- Al(CH3)2Br* → Al(CH3)Br* + CH3* on Mo(321): optB88-vdW//rev-vdW-DF2 (remark: the same calculation in rev-vdW-DF2 missed its lab check; the saddle is mainly another motion than the bond's breaking; further bonds break past the saddle) intrinsic activation energy of the surface step, from the adsorbed reactant 0.02 eV, transition-state energy referenced to the vapor-phase reactant -2.78 eV
- elementary step CH3CH(CH3)CHC(CH3)CH3* + * → CH3C(CH3)CHC(CH3)CH3* + H* on Ru(10-15): RPBE//rev-vdW-DF2 intrinsic activation energy of the surface step, from the adsorbed reactant 0.17 eV, transition-state energy referenced to the vapor-phase reactant -0.17 eV